First-principles data

| crystal | symmetry | system | method | remark | result |
|---|---|---|---|---|---|
| the aqueous cleavage of the Si-N bond of Si(NH2)2F-NHSiH3 (a cluster model of silicon nitride) by HF with HCl | - | 3 further explicit waters, etchant at 1 mol/L, its parts already together, associative path | r2SCAN-D4/SMD//B3LYP-D4 | this method missed its lab check | Gibbs free energy change for forming the third intermediate (adduct) from the isolated reactants at 25 °C -71.2 kJ mol⁻¹; fourth transition-state free energy with respect to infinitely separated reactants (2 hydrogen transfers, 25 °C) -66.6 kJ mol⁻¹; ΔG(separated reactants → adduct Int4) at 25 °C -143.5 kJ mol⁻¹; ΔG of TS5 (Si–N cleavage) vs. separated reactants at 25 °C -113.6 kJ mol⁻¹; Gibbs free energy change from the separated reactants to the product complex at 25 °C -129.0 kJ mol⁻¹ |
| atomic H adsorbed on Ir(211) precovered with 3.7 N per nm² | - | 1.09 nm² cell | RPBE//rev-vdW-DF2 | the same calculation in rev-vdW-DF2 missed its lab check on clean surfaces | energy of formation from H2(g) -0.27 eV; shift in adsorption energy vs. the clean surface (positive if weaker) 0.38 eV |
| the reaction CHCCCHO* → CCCHO* + CH* on Mo(110) | - | - | optB88-vdW//rev-vdW-DF2 | the same calculation in rev-vdW-DF2 missed its lab check | E_TS − E_IS, with the adsorbed reactant as initial state 0.71 eV |
| RhSi | Pnma | N trapped at a vacancy of Rh | r2SCAN+rVV10 on rescaled r2SCAN geometries | not checked against measurements | log₁₀(N_vac/N_host) for a trapped N fraction of 0.5 at T = 100 °C -30.5; log₁₀(N_vac/N_host) for a trapped N fraction of 0.5 at T = 400 °C -17.0; log₁₀(N_vac/N_host) for a trapped N fraction of 0.5 at T = 800 °C -10.8 |
| a-InGaZnO4 at a low density of 4.75 g/cm³ | - | nearest metal to an H on metal at an O vacancy holding one H (charge +1) | HSE06 on r2SCAN geometries | such values missed their lab check; a learned potential made the glass | ⁶⁷Zn QCC magnitude (C_Q), avg. of 4 sites where the metal is Zn 24.6 MHz; smallest magnitude of C_Q = e²qQ/h for ⁶⁷Zn among 4 sites where the species is Zn 20.2 MHz; ⁶⁷Zn C_Q magnitude (max of 4 Zn sites) 31.4 MHz; standard deviation (1σ) of the magnitude of the ⁶⁷Zn quadrupolar coupling constant C_Q over 4 Zn sites 5.2 MHz |
| the gas-phase abstraction RhCl(PF3)2 + SiH3 → Rh(PF3)2 + SiH3Cl | - | - | PW6B95-D3(BJ)//ωB97X-D3(BJ) | the same calculation in ωB97M-V missed its lab check on activation energies; the saddle lies below the separated products; part of the path wasn't followed, so the barrier may be higher | transition-state enthalpy at 298 K (relative to the separated reactants, doublet path) -157.0 kJ/mol |
| interstitial O in amorphous Ga-Zn oxide (Ga:Zn = 1:1) | - | at a site where it rests at charge 0 as a peroxide ion, with O bonded to Ga at 1.94 Å, Zn at 2.05 Å, Zn at 2.06 Å, and O bonded to Zn at 1.95 Å, Zn at 2.33 Å, Zn at 2.41 Å | HSE06 (relaxed in HSE06) | a learned potential made the glass; not checked against measurements, and a related check on crystals missed; the RPA puts such levels lower in energy; one site in one model | (0/2−) charge transition level below the CBM 1.32 eV |
| Si2N2O in the amorphous state | - | reaction Si-O + NH3 → Si-NH2 + H-O of one molecule with one Si-O bond, local environment of one bond selected as typical: 1.64 Å long, 1 O and 3 N on the attacked Si, 2 Si on the outgoing O, whose other bond lies at 114° to it, in the pre-reaction complex | r2SCAN+rVV10 | a learned potential made the glass; other bonds change too | q_Bader(attacked Si) 3.14 e; Bader charge on the leaving O atom -1.63 e; net Bader charge on the reacting molecule's N -1.37 e; q_Bader(transferred H) 0.46 e |
| 6R-CaSi2 | - | crystal structure from r2SCAN | PBEsol + Boltzmann transport with a constant mean free path | not checked against measurements | [ρ(B) − ρ(0)]/ρ(0) (orbital, B ⊥ J, mean of three axes, Bλ = 100 T nm) 0.47 %; [ρ(B) − ρ(0)]/ρ(0) (orbital, B ⊥ J, mean of three axes, Bλ = 1000 T nm) 25 %; orbital Δρ/ρ (B ∥ I, three-axis average, Bℓ = 100 T nm) 0.13 %; orbital Δρ/ρ (B ∥ I, three-axis average, Bℓ = 1000 T nm) 3.8 % |
| tetragonal ZrO2:Gd,Ta (P42/nmc, 3.12% Gd and 3.12% Ta relative to all cations) | - | relaxed lattice parameters and positions (zero stress), one Zr30GdTaO64 SQS, no configurational averaging | r2SCAN+rVV10 | this method missed its lab check | total energy difference with respect to the polar Pca2_1 polymorph 23.5 meV per formula unit |
| bare TiN(100) versus amorphous SiO2 with 4.1 OH per nm² | - | initial uptake of RuO4 after the inhibitor 1,3-dimethylimidazol-2-ylidene (100 Pa; a full layer wherever it stays), precursor at 10 Pa | transition-state theory on r2SCAN+rVV10 (no better than guessing on published processes) | this method missed its lab check on sticking probabilities; first steps on ideal surfaces, not a film's selectivity; one patch of a glass that a learned potential made; the slab has a lower form; this approach missed its lab check on selectivity; uptake on SiO2 may be too high; uptake on TiN(100) is rough | lg of the uptake rate on TiN(100) relative to that on SiO2, at 150 °C 9.4; lg of the uptake rate on TiN(100) relative to that on SiO2, at 250 °C 8.4 |
| gaseous CCl⁻ | - | triplet, anion of: chloromethylidyne radical | B2GP-PLYP-D3(BJ)//ωB97X-D3(BJ) | the singlet is spin-contaminated, so the true gap is probably about twice this | relative electronic energy of the singlet (triplet = 0) 0.40 eV |